Simulation summary

| compound | space group | system | functional | energy relative to the unstrained structure [meV per atom] | average in-plane stress (tensile positive) [GPa] |
|---|---|---|---|---|---|
| RbLaSn$_2$O$_6$ | P4/mmm, No. 123 | under biaxial strain of -0.75% in the (100) plane | MACE-MPA-0 (machine-learned potential) | 1.527 | -2.374 |
| γ-Si3N4 | Fd-3m | -1.6% biaxial strain in the (110) plane | r²SCAN | 11.65 | -13.87 |